{"formula": "low-k organosilicate glass (SiCOH) with a 1:1 CH3:Si ratio (Si22C22O33H66 supercell)", "case": "reaction Si-CH3 + HF → Si-F + CH4 of one molecule with one Si-CH3 bond, at one 1.86 Å bond picked for a low transition state, with the attacked Si bonded to 2 O and 2 C, and the leaving C to 3 H and 1 Si at angles of 110°, 111° and 112° to the bond", "xc": "transition-state theory on r2SCAN+rVV10", "remark": "not checked against measurements; the glass is a bond-switching model; may be several orders of magnitude too high; no tunnelling or back reaction", "log10 of the rate constant in s⁻¹ from the pre-reaction complex at 25 °C": -15.9, "log10(r/s⁻¹) for the per-bond rate r at 25 °C and an equilibrium gas pressure of 1 bar": -15.9}
{"formula": "amorphous SiOₓ with x = 1.5 (modelled as Si44O66)", "case": "reaction Si-Si + NH3 → Si-NH2 + H-Si of one molecule with one Si-Si bond, at one 2.42 Å bond picked for a low transition state, with the attacked Si bonded to 2 O and 2 Si, and the leaving Si to 2 O and 2 Si at angles of 101°, 105° and 125° to the bond", "xc": "transition-state theory on r2SCAN+rVV10", "remark": "not checked against measurements; the glass is a bond-switching model; other bonds change too; may be several orders of magnitude too high; includes the molecule's move from another atom, where it may react more easily; the search may have missed a lower form; no tunnelling or back reaction", "log10 of the rate constant in s⁻¹ from the pre-reaction complex at 25 °C": -20.6}
{"formula": "near-surface C diffusion into the Si-terminated IrSi(011) slab", "case": "axes b < a < c, 1.3 C atoms/nm², from its most stable site up to 2.15 Å deep to that 2.15 to 4.3 Å deep", "xc": "r2SCAN+rVV10 + harmonic transition-state theory on rescaled rev-vdW-DF2 geometries and vibrations", "remark": "not checked against measurements; a whole plane shifted sideways, so it may depend on the slab's size", "log₁₀ rate constant (s⁻¹) at 200 °C": -4.0, "log₁₀ rate constant (s⁻¹) at 300 °C": -1.1, "log₁₀ rate constant (s⁻¹) at 400 °C": 1.0}
{"formula": "inward diffusion of H at the Cu(100) surface", "case": "1.7 H atoms/nm², from its most stable site on the surface to that up to 2.15 Å deep, no tunneling", "xc": "BEEF-vdW + harmonic transition-state theory on rescaled rev-vdW-DF2 geometries and vibrations", "log₁₀ rate constant (s⁻¹) at 200 °C": 2.2, "log₁₀ rate constant (s⁻¹) at 300 °C": 4.1, "log₁₀ rate constant (s⁻¹) at 400 °C": 5.3}
{"formula": "gas-phase reaction Al(C2H5)2(MeCp) → AlH(C2H5)(MeCp) + C2H4", "xc": "transition-state theory on ωB97M(2)//PBE0-D3(BJ) with Lindemann falloff", "remark": "the same calculation in ωB97M-V missed its lab check on main-group rates", "log10 of the rate coefficient in s⁻¹ at 300 °C with N2 as bath gas at 100 Pa": -2.4}
{"formula": "F penetration into CoAl(110) (Al/Co termination)", "case": "1.5 F atoms/nm², from its most stable site on the surface to that up to 2.15 Å deep", "xc": "RPBE + harmonic transition-state theory on rescaled rev-vdW-DF2 geometries and vibrations", "remark": "not checked against measurements", "log₁₀ rate constant (s⁻¹) at 200 °C": -32.4, "log₁₀ rate constant (s⁻¹) at 300 °C": -24.6, "log₁₀ rate constant (s⁻¹) at 400 °C": -19.2}
{"formula": "B migration toward the interior of θ-CuAl2 at its Al-terminated (001) surface", "case": "1.4 B atoms/nm², from its most stable site up to 2.15 Å deep to that 2.15 to 4.3 Å deep", "xc": "RPBE + harmonic transition-state theory on rescaled rev-vdW-DF2 geometries and vibrations", "remark": "not checked against measurements", "log₁₀ rate constant (s⁻¹) at 200 °C": 9.6, "log₁₀ rate constant (s⁻¹) at 300 °C": 10.2, "log₁₀ rate constant (s⁻¹) at 400 °C": 10.6}
{"formula": "methyl-terminated OSG (SiCOH) with Me/Si ≈ 0.67 (Si27C18O45H54 cell)", "case": "reaction Si-O + H2S → Si-SH + H-O of one molecule with one Si-O bond, at one 1.62 Å bond picked as typical, with the attacked Si bonded to 3 O and 1 C, and the leaving O to 2 Si at an angle of 150° to the bond", "xc": "transition-state theory on r2SCAN+rVV10", "remark": "not checked against measurements; the glass is a bond-switching model; may be several orders of magnitude too high; rough, as the saddle's unstable mode wasn't resolved; no tunnelling or back reaction", "log10 of the rate constant in s⁻¹ from the pre-reaction complex at 25 °C": -26.4, "log10(r/s⁻¹) for the per-bond rate r at 25 °C and an equilibrium gas pressure of 1 bar": -28.9}
{"formula": "a-Al2O3", "case": "reaction Al-O + NH3 → Al-NH2 + H-O of one molecule with one Al-O bond, at one 1.83 Å bond picked for a low transition state, with the attacked Al bonded to 5 O, and the leaving O to 3 Al at angles of 118° and 148° to the bond", "xc": "transition-state theory on r2SCAN+rVV10", "remark": "not checked against measurements; a learned potential made the glass; other bonds change too; may be several orders of magnitude too high; the search is unsure in glasses with a metal; no tunnelling or back reaction", "log10 of the rate constant in s⁻¹ from the pre-reaction complex at 25 °C": 0.9}
{"formula": "outward N diffusion at Mo(110)", "case": "1.8 N atoms/nm², from its most stable site up to 2.15 Å deep to that on the surface", "xc": "rev-vdW-DF2 + harmonic transition-state theory", "log₁₀ rate constant (s⁻¹) at 200 °C": 9.7, "log₁₀ rate constant (s⁻¹) at 300 °C": 10.2, "log₁₀ rate constant (s⁻¹) at 400 °C": 10.6}
{"formula": "gas-phase reaction BH2F → BF + H2", "xc": "transition-state theory on ωB97M-V//PBE0-D3(BJ) with Lindemann falloff", "remark": "this method missed its lab check on main-group rates", "log10 of the rate coefficient in s⁻¹ at 300 °C with N2 as bath gas at 100 Pa": -24.9}
{"formula": "outward O diffusion at Ir(111)", "case": "the most weakly bound atom of an adsorbed layer of 10.3 O atoms/nm² (6 per cell), with the others left on the surface, from its most stable site 2.15 to 4.3 Å deep to that up to 2.15 Å deep", "xc": "BEEF-vdW + harmonic transition-state theory on rescaled rev-vdW-DF2 geometries and vibrations", "remark": "not checked against measurements", "log₁₀ rate constant (s⁻¹) at 200 °C": -6.5, "log₁₀ rate constant (s⁻¹) at 300 °C": -3.0, "log₁₀ rate constant (s⁻¹) at 400 °C": -0.6}